{"compound": "NbAg4Zn5", "space_group": "P4/mmm", "method": "r2SCAN", "Nb 4d PDOS at E_F (states/eV/Nb atom)": 0.85, "Ag 4d PDOS at E_F (states/eV/Ag atom)": 0.037, "Zn 3d PDOS at E_F (states/eV/Zn atom)": 0.007}